Simulation summary

Q: What does r2SCAN meta-GGA give for cadmium beryllium selenide (CdBeSe2) in Pna2_1, #33?
A: The electronic part of the relative permittivity at the r²SCAN level is 6.08.

Task: estimate the r2SCAN meta-GGA result for KSbCl4 in P2/c.
Answer: electronic part of the relative permittivity at the r²SCAN level 3.37

Q: What does r2SCAN meta-GGA give for RaLaAlO4 in P212121?
A: The electronic part of the relative permittivity at the r²SCAN level is 3.89.

Task: estimate the r2SCAN meta-GGA result for NaScSnO4 in Pmc21.
Answer: electronic part of the relative permittivity at the r²SCAN level 3.79

Q: What does r2SCAN meta-GGA give for barium zinc niobium oxide (Ba3ZnNb2O9) in Cmmm, #65?
A: The electronic part of the relative permittivity at the r²SCAN level is 4.86.

Q: What does r2SCAN meta-GGA give for sulvanite-type Cu3TaSe4 in P-43m, #215?
A: The electronic part of the relative permittivity at the r²SCAN level is 6.56.

Task: estimate the r2SCAN meta-GGA result for LaAgOS in P4/nmm, #129.
Answer: electronic part of the relative permittivity at the r²SCAN level 6.23

Q: What does r2SCAN meta-GGA give for calcium magnesium oxide (CaMg3O4) in Cmmm, #65?
A: The electronic part of the relative permittivity at the r²SCAN level is 3.24.

Task: estimate the r2SCAN meta-GGA result for K2SO3 in P-3m1, #164.
Answer: electronic part of the relative permittivity at the r²SCAN level 2.40

Task: estimate the r2SCAN meta-GGA result for indium tungsten oxide (In6WO12) in R-3, #148.
Answer: electronic part of the relative permittivity at the r²SCAN level 4.82

Task: estimate the r2SCAN meta-GGA result for Zn4Si2O7(OH)2·H2O in Imm2.
Answer: electronic part of the relative permittivity at the r²SCAN level 2.68

Q: What does r2SCAN meta-GGA give for calcium hafnium oxide (Ca2HfO4) in Pbam, #55?
A: The electronic part of the relative permittivity at the r²SCAN level is 3.75.

Q: What does r2SCAN meta-GGA give for sodium beryllium tin sulfide (Na2BeSnS4) in I-4, #82?
A: The electronic part of the relative permittivity at the r²SCAN level is 4.45.

Task: estimate the r2SCAN meta-GGA result for lithium aluminum selenide (LiAlSe2) in Pna2_1, #33.
Answer: electronic part of the relative permittivity at the r²SCAN level 4.58

Task: estimate the r2SCAN meta-GGA result for InGaAsP in R3m.
Answer: electronic part of the relative permittivity at the r²SCAN level 11.49

In experiments on TiO2 (rutile, P42/mnm), the electronic permittivity is 7.37 (weighted mean over directions).
Task: estimate the r2SCAN meta-GGA result for TiO2-II in Pbcn.
Answer: electronic part of the relative permittivity at the r²SCAN level 6.69

Task: estimate the r2SCAN meta-GGA result for Ag3PS4 in Pmn2_1, #31.
Answer: electronic part of the relative permittivity at the r²SCAN level 6.62

Q: What does r2SCAN meta-GGA give for Ca2YNbO6 in P21/c?
A: The electronic part of the relative permittivity at the r²SCAN level is 4.27.

Q: What does r2SCAN meta-GGA give for cesium copper sulfide (CsCu3S2) in C2/m, #12?
A: The electronic part of the relative permittivity at the r²SCAN level is 7.13.

Q: What does r2SCAN meta-GGA give for SrO3 in Aea2?
A: The electronic part of the relative permittivity at the r²SCAN level is 2.86.

Q: What does r2SCAN meta-GGA give for silver tungsten selenide (Ag2WSe4) in I-42m, #121?
A: The electronic part of the relative permittivity at the r²SCAN level is 6.93.

Task: estimate the r2SCAN meta-GGA result for zinc aluminum selenide (ZnAl2Se4) in I-4, #82.
Answer: electronic part of the relative permittivity at the r²SCAN level 5.70

Q: What does r2SCAN meta-GGA give for copper cadmium gallium telluride (CuCd2GaTe4) in I-42m, #121?
A: The electronic part of the relative permittivity at the r²SCAN level is 9.15.

Q: What does r2SCAN meta-GGA give for RbCu2VS4 in Ama2?
A: The electronic part of the relative permittivity at the r²SCAN level is 5.40.